Computed values

At the harmonic transition-state theory on RPBE//rev-vdW-DF2 level, *Ru(C6H6) → *Ru + *C6H6 on Ru(0001) (remark: DFT didn't follow the whole path) shows a log10 of the forward rate constant in s⁻¹ (200 °C) of -2.7, a log10 of the forward rate constant in s⁻¹ (300 °C) of -0.2, a log10 of the forward rate constant in s⁻¹ (400 °C) of 1.5 and a log10 of the backward rate constant in s⁻¹ (300 °C, per site at unit coverages) of 2.8.

According to harmonic transition-state theory on optB88-vdW//rev-vdW-DF2, BH decomposition (BH* → B* + H*) over O-modified Mo(110) with 8.0 O adatoms per nm² (A = 1.12 nm²) (remark: the same calculation in rev-vdW-DF2 missed its lab check on clean surfaces' barriers; the barrier may be too high, as the path starts above the reactants' lowest state) has a log10 of the forward rate constant in s⁻¹ (200 °C) of 6.3, a log10 of the forward rate constant in s⁻¹ (300 °C) of 7.5, a log10 of the forward rate constant in s⁻¹ (400 °C) of 8.2 and a log10 of the backward rate constant in s⁻¹ (300 °C, per site at unit coverages) of 9.3.